1. iPr-amd adsorbed on Si-terminated NiSi2(111), iPr-amd: N,N'-diisopropylacetamidinate: r2SCAN+rVV10//rev-vdW-DF2 (remark: the same calculation in rev-vdW-DF2 missed its lab check) reaction energy to form it from the gases CH4, NH3 and H2 6.15 eV
2. Ru(tmm) adsorbed on Ru(10-11), tmm: trimethylenemethane: RPBE//rev-vdW-DF2 (remark: the same calculation in rev-vdW-DF2 missed its lab check) ΔEf (vs. Ru(s), CH4(g), H2(g)) 4.46 eV
3. cyclic CCCH(O)CHCHCH adsorbed on the Mo(110) surface: RPBE//rev-vdW-DF2 (remark: the same calculation in rev-vdW-DF2 missed its lab check) reaction energy to form it from the gases H2O, CH4 and H2 7.43 eV
4. Si-terminated PtSi(011) slab (axes b < a < c) carrying adsorbed Pt(CH2CHCH2): rev-vdW-DF2 (remark: this method missed its lab check) ΔEf (vs. Pt(s), CH4(g), H2(g)) 1.88 eV
5. N on O's site in amorphous InGaZnO4 of low density (5.53 g/cm³), at an O site originally bonded to Zn at 1.96 Å, In at 2.05 Å, In at 2.07 Å, Fermi level at the conduction band minimum, against ½N2 and ½O2: DD-PBE0 (remark: a learned potential made the glass; not checked against measurements, and a related check on crystals missed; one site in one model; includes a lasting rearrangement of the glass) energy required to form the defect in charge state +1 6.44 eV
6. CH3C(C)NC(CH3)NC(CH2)CH2* on Cu(111): RPBE//rev-vdW-DF2 (remark: the same calculation in rev-vdW-DF2 missed its lab check) reaction energy to form it from the gases CH4, NH3 and H2 13.92 eV
7. F-for-O substitution in amorphous Ga-Zn oxide with 1 Ga to every 2 Zn, on a threefold O site with Ga (1.86, 1.87 Å) and Zn (2.00 Å) neighbors in the defect-free host, Fermi energy at the conduction band edge, with respect to ½F2 and ½O2: hybrid DFT (HSE06) (remark: a learned potential made the glass; not checked against measurements; one site in one model) energy required to form the defect in charge state +1 -0.17 eV
8. interstitial F in amorphous In-Ga-Zn oxide (In:Ga:Zn = 10:1:1), at a site where it rests at charge -1 as a fluoride ion, with F bonded to In at 2.14 Å, In at 2.17 Å, Fermi level at the conduction band minimum, against ½F2: HSE06 (relaxed in HSE06) (remark: a learned potential made the glass; not checked against measurements; one site in one model) energy required to form the defect in charge state -1 -2.48 eV
9. N-for-O substitution in amorphous In-Zn oxide with 1 In to every 2 Zn, O site, originally CN = 4 with r(O–Zn) = 1.96, 2.03 Å and r(O–In) = 2.06, 2.46 Å, EC − EF = 0, w.r.t. ½N2 and ½O2: DFT (r2SCAN) (remark: a learned potential made the glass; not checked against measurements, and a related check on crystals missed; a single hole may be bound too weakly; one site in one model) energy required to form the defect in charge state 0 4.45 eV
10. atomic O adsorbed on Ir(211) precovered with 7.7 O per nm², 1.82 nm² cell: rev-vdW-DF2 (remark: this method missed its lab check on clean surfaces) energy of formation from H2O(g) and H2(g) 1.07 eV
11. N-for-O substitution in amorphous In-Zn oxide with 5 In to every 1 Zn, at an O site with original In–O bond lengths of 2.09, 2.14 and 2.19 Å, EF at the CBM, referenced to ½N2 and ½O2: hybrid DFT (HSE06) (remark: a learned potential made the glass; not checked against measurements, and a related check on crystals missed; a single hole may be bound too weakly; one site in one model) energy required to form the defect in charge state 0 4.78 eV
12. fluorine interstitial (F_i) in a-In-Ga-Zn-O with In:Ga:Zn = 2:1:2, fluoride site at q = -1, bond lengths F–Zn 2.06 and 2.14 Å, F–In 2.10 Å, EF at the CBM, referenced to ½F2: HISS (remark: a learned potential made the glass; not checked against measurements; one site in one model; includes a lasting rearrangement of the glass) energy required to form the defect in charge state -1 -3.65 eV